Computed values

Compound & Case & Functional & Remark & Quadrupole coupling C_Q of ¹¹⁵In [MHz] \\
\hline
low-density amorphous structure of InGaZnO4 at 5.24 grams per cubic centimetre & In atom (bonded to 6 O at 2.10 to 2.33 Å), defect-free quenched configuration #2 & LAK on r²SCAN geometries & such values missed their lab check, which had only other elements; a learned potential made the glass; the sign means little, as η is near 1 & 52 \\